HSE06 gives C10H13NO4 (#2) a calculated band gap of 4.69 eV.

HSE06 predicts that KVS3 (P21/m) has a calculated band gap of 0.66 eV.

HSE06 gives Co2F5 (#9) a calculated band gap of 2.06 eV.

HSE06 predicts that Ag2Ca6P (#14) has a calculated band gap of 0.00 eV.

HSE06 predicts that Na2FeH2P2O6 (#62) has a calculated band gap of 4.10 eV.

r2SCAN predicts that ZrAgSn (Pnma) has a calculated band gap of 0.00 eV.

HSE06 gives NiBi2YO6 (#146) a calculated band gap of 1.12 eV.

HSE06 gives Pb2TlNaSe4 (#10) a calculated band gap of 0.00 eV.